Calculated properties

| crystal | space group | system | method | result |
|---|---|---|---|---|
| Sr<sub>5</sub>Ta<sub>4</sub>O<sub>15</sub> | P-3c1, No. 165 | (10-10) facet, O-terminated, with Sr<sub>2</sub>TaO<sub>2</sub> beneath, from the bulk band edges | HSE | CBM depth below vacuum 1.80 eV |
| Hf<sub>2</sub>(CN<sub>2</sub>)N<sub>2</sub> | P-3m1, No. 164 | - | r²SCAN with HSE06 band edges | p-type doping limit above the VBM 0.57 eV; E<sub>C</sub> − E<sub>F</sub> at the n-type dopability limit 0.41 eV |